Computed values

With mBEEF, we obtain for a neutral Sn-site vacancy in Sr6SiSn2 (P31m) (supercell of 27 atoms) a net spin magnetization integrated over the cell of 2 μB and a maximum local spin moment of 0.052 μB.
Calculations on dimagnesium silicate (010) (Fddd) (slab thickness = 11.6 Å) with HLE17 yield a CBM depth below vacuum of 4.08 eV.